ZnHfF6 (P-31c, #163) was studied in r2SCAN, where its formation energy from the elements equals -3.55 eV/atom.

Within WC, ordered GeS0.4Se0.2Te0.4 (I4mm, #107) (remark: doubtful: it includes the strain energy of another functional's geometry) is found to have a formation energy from the elements of -0.14 eV/atom.

Within PET-MAD-S 1.6+D3(BJ) (machine-learned potential), YHCl2 (P63/mmc, #194) (-0.5% uniaxial strain along [1-100]) is found to have an atomic volume of 19.6 Å³/atom.

TaTi2Se6 (C2/m, #12) was studied in BEEF-vdW, where its atomic volume equals 24.5 Å³/atom.